| Compound | Space group | Case | Theory | Formation energy [eV] |
|---|---|---|---|---|
| F<sub>6</sub>FeHf | No. 71 | neutral iron vacancy (V<sub>Fe</sub>), Fe-rich | r2SCAN+U | 3.68 |
| triclinic KPr(SO4)2 | P-1, no. 2 | neutral sulfur-site vacancy (V_S), Wyckoff position 2i (0.28, 0.8, 0.95), S-rich limit | DFT (r2SCAN) | 9.25 |
| BiCa<sub>4</sub>O<sub>13</sub>P<sub>3</sub> | No. 11 | neutral phosphorus vacancy (V<sub>P</sub>), site 2e at 0.03 0.25 0.9, P-rich | DFT (r2SCAN) | 12.62 |
| chalcopyrite copper gallium sulfide | - | neutral sulfur vacancy (V<sub>S</sub>), S-rich | DFT (r2SCAN) | 2.96 |
| Bi2GeS4 | R-3m | neutral Bi vacancy, Bi-rich | r2SCAN+rVV10 | 2.52 |
| NiPtF6 | R-3 | neutral F vacancy, F-rich | r2SCAN+U | 3.67 |
| CaGa4O7 | C2/c | neutral Ca vacancy, Ca-rich | DFT (r2SCAN) | 11.59 |
| Al<sub>3</sub>Ir | No. 194 | neutral iridium vacancy (V<sub>Ir</sub>), Ir-rich | DFT (r2SCAN) | 3.57 |
| Cu<sub>4</sub>Si<sub>4</sub>Zr<sub>3</sub> | No. 71 | neutral copper vacancy (V<sub>Cu</sub>), Cu-rich | DFT (r2SCAN) | 0.82 |
| B<sub>6</sub>Cr<sub>2</sub>Pr | No. 71 | neutral boron vacancy (V<sub>B</sub>), site 4h at 0 0.14 0.5, B-rich | DFT (r2SCAN) | 1.95 |
| pentahydroborite (CaB<sub>2</sub>O(OH)<sub>6</sub>·2H<sub>2</sub>O) | - | neutral boron vacancy (V<sub>B</sub>), site 2i at 0.12 0.82 0.84, B-rich | r2SCAN+rVV10 | 8.41 |
| ErIrGa | Pnma | neutral Er vacancy, Er-rich | DFT (r2SCAN) | 4.08 |
| Cu<sub>8</sub>Ge | No. 139 | neutral germanium vacancy (V<sub>Ge</sub>), Ge-rich | DFT (r2SCAN) | 0.90 |
| ordered Sn<sub>0.5</sub>Ge<sub>0.5</sub> | No. 216 | neutral germanium vacancy (V<sub>Ge</sub>), Ge-rich | DFT (r2SCAN) | 1.89 |
| BaHo<sub>2</sub>O<sub>5</sub>Pd | No. 127 | neutral palladium vacancy (V<sub>Pd</sub>), Pd-rich | DFT (r2SCAN) | 3.12 |
| AlErZn<sub>11</sub> | No. 12 | neutral zinc vacancy (V<sub>Zn</sub>), site 2d at 0 0.5 0.5, Zn-rich | DFT (r2SCAN) | 0.47 |